## cubic S<sub>8</sub>SbV<sub>4</sub> (F-43m)
r²SCAN + spin-orbit coupling results
spin magnetization μ₀M: 0.34 T

## monoclinic Br<sub>4</sub>Cl<sub>2</sub>In<sub>2</sub>Np (C2/m)
r²SCAN+rVV10 shifted to the HSE06 gap results
calculated absorption onset relative to the band gap: 0.18 eV
optical absorption edge at 10 μm⁻¹ (direct transitions only): 3.91 eV
absorption coefficient at 589 nm from direct transitions: 0.00 per μm
limiting efficiency of a 0.5-micrometre-thick solar cell based on the direct absorption spectrum: 10.2 %

## orthorhombic NaPdSe<sub>3</sub>U (Cmcm)
r²SCAN results
electron DOS effective mass: 3.8 m_0
effective density of states in the conduction band at 300 K: 1.9e+20 cm⁻³
spacing of the two lowest conduction bands in the spin channel of the CBM: 0.00 eV
effective hole mass: 3.0 m_0
valence band DOS mass: 10 m_0
valence band effective density of states N<sub>v</sub> at 300 K: 8.3e+20 cm⁻³

## tetragonal Al<sub>3</sub>La<sub>12</sub>Zn (P4/mmm)
r²SCAN results
mean La Bader volume: 29.4 Å^3
mean Zn Bader volume: 32.3 Å^3
mean Al Bader volume: 36.1 Å^3

## monoclinic BCuSe<sub>2</sub> (C2/m)
r²SCAN results
V<sub>zz</sub> at the Cu nucleus: 2.90 ×10²¹ V/m²
EFG asymmetry (Cu): 0.38
magnitude of e²qQ/h at the Cu site: 15.4 MHz
highest zero-field quadrupole resonance frequency of the Cu nuclei: 7.90 MHz
V<sub>zz</sub> at the B nucleus: -2.16 ×10²¹ V/m²
EFG asymmetry (B): 0.09

## monoclinic AcMoO<sub>6</sub>Pa (Pc)
r²SCAN results
average Bader charge of Ac: 2.30 e
average Bader charge of Pa: 2.90 e
average Bader charge of Mo: 2.26 e
average Bader charge of O: -1.24 e

## monoclinic PaS<sub>3</sub> (P2<sub>1</sub>/m)
r²SCAN+rVV10 results
net magnetic moment μ: 0.00 Bohr magnetons per atom

## orthorhombic B<sub>2</sub>Li<sub>2</sub>Na<sub>2</sub>O<sub>5</sub> (Cmcm)
r²SCAN results
rate of change of the band gap with pressure: 80.8 meV/GPa
calculated bandgap volume deformation potential α<sub>V</sub>: -5.68 eV
calculated V(∂E<sub>g</sub>^dir/∂V): -5.68 eV
B: 70.4 GPa